Calculated properties

IrAsTe (P2<sub>1</sub>/c); PET-OMAD-S (machine-learned potential); formation energy from the elements: -0.4 eV atom⁻¹
lanthanum yttrium oxide (LaYO<sub>3</sub>) (P-6m2), neutral Y vacancy (VY), 45-atom cell, μ<sub>i</sub> = μ<sub>i</sub>(pure element); PET-OMat-S (machine-learned potential); E<sub>f</sub>: 11.1 eV
Rh-Pt-Al compound Rh<sub>5</sub>PtAl<sub>6</sub> (Cmmm); SG4; mean density of states in a window of roughly ±0.4 eV centred on E<sub>F</sub>: 0.327 states/eV per atom
Cu-Zn compound CuZn<sub>15</sub> (P-6m2), neutral Zn vacancy (VZn) (site 3 of 5), Zn-rich limit, 48-atom supercell; HSE06 (remark: doubtful: it includes the strain energy of another functional's geometry); E<sub>f</sub>: 0.0 eV
Fe2Co (I4/mmm), neutral Co-on-Fe antisite, 27-atom cell, Co-rich; r2SCAN; E<sub>f</sub>: -0.1 eV
calcium manganese oxide (Ca<sub>2</sub>MnO<sub>4</sub>), film, in (010) orientation,, ~14 Å thick, indexed on the ordered crystal's axes; PBEsol; electron affinity: 2.9 eV
Sb4Te4SeS3 (P1); PBEsol; average bond length from S to its 3 closest atoms: 2.672 angstrom
Ga8Al4As2BiSb9 (Cm), far pair; CAM-B3LYP+SOC; computed largest gap near E<sub>F</sub>: 1.829 eV; computed occupied-unoccupied gap: 1.829 eV
Sc<sub>5</sub>SiTe<sub>5</sub> (P-1), neutral Te vacancy (VTe) (site 1 of 3), 33-atom cell, μ<sub>i</sub> = μ<sub>i</sub>(pure element); PBEsol; E<sub>f</sub>: 3.1 eV
ordered Hg<sub>0.5</sub>Zn<sub>0.5</sub>S, film, in (110) orientation,, ~8 Å thick, indexed on the ordered crystal's axes; r2SCAN; electron affinity: 4.3 eV
MnK<sub>2</sub>Cl<sub>4</sub>Br<sub>2</sub>(101) slab (I4/mmm), t<sub>film</sub> = 11.3 Å; r2SCAN; ionization energy: 6.7 eV
Mg-Y-Tl compound MgYTl, film, in (10-10) orientation,, approx. thickness 13 Å, In instead of the outermost Tl; r2SCAN+rVV10; work function Φ: 3.6 eV
yttrium palladium selenide (Y<sub>2</sub>PdSe) (R-3m); SevenNet-l3i5 (machine-learned potential); V/N: 25 Å³/atom
cobalt hafnium zirconium silicide (Co<sub>6</sub>HfZr<sub>2</sub>Si<sub>6</sub>) (I4/mmm), substitutional Bi on the Si site (BiSi) (site 1 of 3), 16.7% Bi doping; SCAN+rVV10; mean density of states in a window of roughly ±0.4 eV centred on E<sub>F</sub>: 0.585 states/eV per atom
Al6 Co1 Cu2 Rh1 (P3m1), neutral antisite cobalt on the aluminum sublattice (next to 6 Al, 4 Cu and 1 Rh), 30-site supercell; OFR2; mean density of states in a window of roughly ±0.4 eV centred on E<sub>F</sub>: 0.429 states/eV per atom; spin polarization around the Fermi energy: -6.22 %; total spin magnetic moment of the cell: 1.857 Bohr magnetons; largest atomic spin magnetic moment: 1.666 Bohr magnetons
KLi2AcBi2 (P-3m1), (11-20) surface, 4.9 Å film; HSE06; electron affinity: 2.4 eV
magnesium ruthenium oxide (Mg<sub>3</sub>RuO<sub>6</sub>) (R-3), substitutional Mn on the Ru site (MnRu) (site 2 of 2), substituted fraction x = 1/4; PBEsol; substitution energy: -1.2 eV
cadmium arsenide (CdAs<sub>2</sub>) (I4<sub>1</sub>22), substitutional Sc on the Cd site (ScCd), substituted fraction x = 1/8; r2SCAN; a-axis lattice constant: 8.049 angstrom; c: 4.711 angstrom; average distance from the dopant site to its 4 nearest neighbors: 2.712 angstrom; per-atom volume change ΔV/V<sub>0</sub>: 0.020 %
rubidium lithium tin chloride (RbLiSnCl<sub>6</sub>) (P312); PBEsol; formation energy from the elements: -1.5 eV atom⁻¹
Sr2CN2F2 (P-3m1); SevenNet-l3i5+D3(BJ) (machine-learned potential); arithmetic mean of the Voigt and Reuss shear moduli: 19.14 GPa; Hill-averaged Young's modulus: 51.37 GPa; C<sub>11</sub>: 85.34 GPa; C<sub>12</sub>: 34.05 GPa; C<sub>13</sub>: 37.83 GPa; C<sub>33</sub>: 99.25 GPa
Mg-Pd-Ga compound Mg<sub>3</sub>Pd<sub>3</sub>Ga<sub>2</sub> (Cmcm); r2SCAN+rVV10; formation energy from the elements: -0.6 eV atom⁻¹
CsGeBiBr<sub>6</sub> (P312); PBEsol; ε<sub>∞</sub> (isotropic average): 3.826; static refractive index n(0) averaged over directions: 1.956
ordered Al<sub>0.5</sub>Ga<sub>0.5</sub>B<sub>2</sub> (Immm); r2SCAN; V/N: 9 Å³/atom
Sn<sub>2</sub>Ge<sub>2</sub>S<sub>3</sub>Se<sub>5</sub> (Pm), 2D sheet, thickness 1 layer; HSE06+D3; computed energy band gap: 1.2 eV